Calculated properties

We ran AM05 on TlSe-type In0.5Ga0.5Se and found that its density of states within about 0.4 eV of the Fermi level is 0.144 states/eV per atom.
When neutral antisite Pd on the Sn sublattice (5-fold site) in Ba2ScPd4Sn3 intermetallic (P-4m2) (30-atom cell) is calculated with optB88-vdW, the density of states within about 0.4 eV of the Fermi level is 0.674 states/eV per atom.
We ran rVV10 on neutral antisite Te on the Se sublattice (site 6 of 7) in Pt3ZrTeSe7 (P3m1) (36-atom cell) and found that its density of states within about 0.4 eV of the Fermi level is 0.328 states/eV per atom.
We ran PBEsol on NbW3 intermetallic (Fm-3m) and found that its density of states within about 0.4 eV of the Fermi level is 0.414 states/eV per atom.
When titanium aluminum carbide (Ti4AlC3) (P63/mmc) is calculated with r²SCAN, the density of states within about 0.4 eV of the Fermi level is 0.266 states/eV per atom.
When Zr6C2N (P42/mnm) is calculated with BEEF-vdW, the density of states within about 0.4 eV of the Fermi level is 0.645 states/eV per atom.
We ran PBEsol on nickel ruthenium silicide (Ni7RuSi12) (C222) and found that its density of states within about 0.4 eV of the Fermi level is 0.420 states/eV per atom.
When zirconium tantalum carbide (ZrTa4C3) (P63/mmc) is calculated with HSE06, the density of states within about 0.4 eV of the Fermi level is 0.332 states/eV per atom.
When Pd5Zn6 (C2/m) is calculated with HSE06, the density of states within about 0.4 eV of the Fermi level is 0.242 states/eV per atom.
We ran optPBE-vdW on a Pb dopant on a Ti site in titanium zinc nitride (Ti2ZnN) (P63/mmc) (1 in 16) and found that its density of states within about 0.4 eV of the Fermi level is 0.540 states/eV per atom.
We ran r2SCAN-L on CaAu2Al intermetallic (Pnma) and found that its density of states within about 0.4 eV of the Fermi level is 0.347 states/eV per atom.
When a neutral missing Pd atom (site 1 of 2) in PtPd3 intermetallic (I4/mmm) (32-atom cell) is calculated with PBEsol, the density of states within about 0.4 eV of the Fermi level is 1.632 states/eV per atom.